* As incorporated into AlN: VASP (PBE+U) defect level position above Ev 0.8096 eV, log10(cp) -8.31 cm³/s, EPL 4.37 eV, radiative capture coefficient Cn 3.68 10⁻¹³ cm³/s
* CaBe2Ge2-type BaPt2As2, (101)-oriented surface: DFT-r2SCAN surface energy per unit area 0.60 J m⁻²
* trigonal Li1 Te2 Y1 (space group P-3m1): DFT-HSE06 computed smallest valence-to-conduction band separation at the same k-point 2.47 eV
* anti-K2NiF4-type K4OBr2, (001)-oriented surface: rev-vdW-DF2 ionization potential 2.80 eV
* hexagonal In1 La1 Rh1 (space group P-62m), (11-21)-oriented surface: PET-MAD MLIP molecular adsorption energy of N2 (MLIP-relaxed structures) -0.54 eV
* YNiGa2 (space group Cmcm), (010) surface: PET-MAD (on structures that it relaxed, not DFT) NH3 dissociation barrier starting from the gas-phase molecule, with energies and relaxed structures from a machine-learned interatomic potential 0.00 eV, ΔE‡(NH3* dissociation, MLIP//MLIP) 0.93 eV
* BaMo4P4 (space group Cmmm), (001) surface: DFT-PBE surface energy per unit area 0.67 J m⁻²
* Cl–Si–CH2–Si–Cl dimers at +1.2% strain: VASP (PBE, initial state) Si 2p core-level shift of the right atom 0.43 eV